BEEF-vdW gives the (010) surface of Y2ZnSn (P21/m) (6.3 Å film) a N(E) within ~0.2 eV of E_F of 0.988 states/eV per atom. HSE12 predicts that a (101) thin film of In2Pt (approx. thickness 11 Å, Cd instead of the outermost In) has a calculated bandgap energy of 0.0 eV.